Within GAM, TiW₂NiSi₄ [Pm, No. 6] is found to have a D(E) averaged from about 0.2 eV below to about 0.2 eV above EF of 0.666 states/eV per atom.
Within optPBE-vdW, ordered BaMnRhAs₁.₅P₀.₅ [C2, No. 5] (at 1.5 GPa) is found to have a D(E) averaged from about 0.2 eV below to about 0.2 eV above EF of 0.575 states/eV per atom.
Ta₄Ag [I4/m, No. 87] was studied in LDA, where its D(E) averaged from about 0.2 eV below to about 0.2 eV above EF equals 0.853 states/eV per atom.
Within HSE06, Y₃PdNiCuSi₃ [P6̄, No. 174] is found to have a D(E) averaged from about 0.2 eV below to about 0.2 eV above EF of 0.228 states/eV per atom.
Fe₂Sb₃ [R3̄c, No. 167] (-0.75% biaxial strain in the (0001) plane) was studied in rVV10, where its D(E) averaged from about 0.2 eV below to about 0.2 eV above EF equals 0.788 states/eV per atom, its degree of spin polarisation around EF equals -14.65 % and its maximum local spin moment equals 0.740 μB.
inverse Heusler Ti₂FeGa (+2.4% uniaxial strain along [111], other dimensions held) was studied in PBEsol, where its D(E) averaged from about 0.2 eV below to about 0.2 eV above EF equals 1.669 states/eV per atom, its average band velocity magnitude at EF equals 1.471 10⁵ m/s, its strain energy equals 4.618 meV/atom and its σ_uniaxial (tensile > 0) equals 4.932 GPa.
Pd2Pt6Si [Immm] was studied in vdW-DF-cx, where its D(E) averaged from about 0.2 eV below to about 0.2 eV above EF equals 1.054 states/eV per atom.
Ta4RuCo4Ni [P4/mmm] was studied in PBEsol, where its D(E) averaged from about 0.2 eV below to about 0.2 eV above EF equals 1.081 states/eV per atom, its degree of spin polarisation around EF equals 1.77 % and its maximum local spin moment equals 1.183 μB.
Within SOGGA, HfCo3Si4 [Pm] is found to have a D(E) averaged from about 0.2 eV below to about 0.2 eV above EF of 0.572 states/eV per atom.
Pt₂Si₃ [P6₃/mmc, No. 194] (at 4 GPa) was studied in AM05, where its D(E) averaged from about 0.2 eV below to about 0.2 eV above EF equals 0.272 states/eV per atom.
CrPt6Sn [P4/mmm] was studied in rVV10, where its D(E) averaged from about 0.2 eV below to about 0.2 eV above EF equals 1.147 states/eV per atom, its degree of spin polarisation around EF equals 51.46 % and its maximum local spin moment equals 2.872 μB.
Within MS-PBEl, Pt₄Al [I4/m, No. 87] is found to have a D(E) averaged from about 0.2 eV below to about 0.2 eV above EF of 1.067 states/eV per atom.
Within LDA, Y₄HfRh₅ [P4/mmm, No. 123] is found to have a D(E) averaged from about 0.2 eV below to about 0.2 eV above EF of 0.493 states/eV per atom.
Within HSE06, Ir3PdNi4 [Pmm2] (on the lattice of Co3PdNi4) is found to have a D(E) averaged from about 0.2 eV below to about 0.2 eV above EF of 0.664 states/eV per atom.
Cu₄LiAl [C2/m, No. 12] (+1% uniaxial strain along [001]) was studied in LDA, where its D(E) averaged from about 0.2 eV below to about 0.2 eV above EF equals 0.290 states/eV per atom.
Within r2SCAN+rVV10, ordered Sr₀.₅Ca₀.₅P₂ [C2, No. 5] (remark: doubtful: the k-mesh, or the interpolation on it, may be too coarse) is found to have a D(E) averaged from about 0.2 eV below to about 0.2 eV above EF of 0.237 states/eV per atom.